## vacuum-separated HfO2 (010) slab containing 8 cation planes and constructed from the non-centrosymmetric orthorhombic structure (space group Pca2_1), uncapped clean surfaces, c-axis polar
r²SCAN+rVV10 results
remark: not checked against measurements; the k-mesh can miss a band edge
bulk-referenced electron affinity (average of the two surfaces): 2.81 eV

## vacuum-separated Hf0.5Zr0.5O2 (110) slab containing 8 cation layers and constructed from the monoclinic structure (space group P21/c), alternating planes of hafnium and zirconium, uptake of 2 H2O per 38 Å² cell on each face
r²SCAN+rVV10 results
remark: not checked against measurements; sensitive to the arrangement of H; the k-mesh can miss a band edge
bulk-referenced electron affinity (average of the two surfaces): 1.48 eV

## a free-standing (101) film of 8 cation layers cut from polar orthorhombic (Pca21) ZrO2, polar axis c, with 3 × (O replaced by 2 F) on each face per 37 Å² cell
one-shot HSE06 on r²SCAN+rVV10 orbitals and geometries results
remark: not checked against measurements; it may have no barrier to the lower form; only metastable; the k-mesh can miss a band edge
electron affinity χ of the positively poled surface, referenced to the bulk conduction band minimum: 3.99 eV
EA (bulk band edge, negative polar face): 5.03 eV